First-principles data

wurtzite AlN with Sc on 41.7% of the cation sites, stress-free, one quasi-random Al28Sc20N48 cell by r²SCAN (remark: the same calculation in HSE06 missed its lab check) -> theoretical band gap (counting any defect levels) 3.64 eV
polar orthorhombic (Pca21) Hf0.5Zr0.5O2 with Dy on 18.8% of the cation sites and compensating vacancies on 4.69% of the O sites, stress-free, one quasi-random Hf13Zr13Dy6O61 cell by r²SCAN (remark: not checked against measurements; the polar phase is strongly distorted; a more distorted form of the stress-free polar phase is lower; 4f levels left out) -> theoretical band gap (counting any defect levels) 4.25 eV
Be-doped layered hexagonal ZnO (50% of cation sites, layers held flat), stress-free, one quasi-random Zn24Be24O48 cell by HSE06 on r2SCAN+rVV10 geometries (remark: this method missed its lab check) -> theoretical band gap (counting any defect levels) 4.31 eV
B-substituted wurtzite Al0.75Sc0.25N (8.33% cation-site substitution), stress-free, one quasi-random Al32Sc12B4N48 cell, lowest unconstrained path found for polarization reversal in 48 formula units by HSE06 on r2SCAN+rVV10 geometries -> theoretical band gap (at the transition state) 3.80 eV
cubic zinc-blende GaN with 6.25% of the cations substituted by B, stress-free, one quasi-random Ga45B3N48 cell by r²SCAN (remark: the same calculation in HSE06 missed its lab check) -> theoretical band gap (counting any defect levels) 2.34 eV
polar orthorhombic HfO2 whose cation sites are 6.25% Al and 3.12% Ce, with 1.56% of the O sites vacant to compensate, stress-free, one quasi-random Hf29Al2CeO63 cell, uniform polarization reversal with oxygen crossing the cation planes, through Pbcm by HSE06 on r2SCAN+rVV10 geometries (remark: includes an atom's hop to another site) -> theoretical band gap (at the transition state) 3.57 eV
Co-substituted polar orthorhombic HfO2 with Co on 3.12% of cation sites and 1.56% of the O sites vacant to compensate it, stress-free, one quasi-random Hf31CoO63 cell, lowest unconstrained path found for polarization reversal in 32 formula units by HSE06 on r2SCAN+rVV10 geometries -> theoretical band gap (at the transition state) 4.34 eV
Ca-substituted polar orthorhombic Hf0.5Zr0.5O2 with Ca on 6.25% of cation sites and 3.12% of the O sites vacant to compensate it, (001) film at 0% biaxial strain, one quasi-random Hf15Zr15Ca2O62 cell by HSE06 on r2SCAN+rVV10 geometries (remark: not checked against measurements) -> theoretical band gap (counting any defect levels) 5.10 eV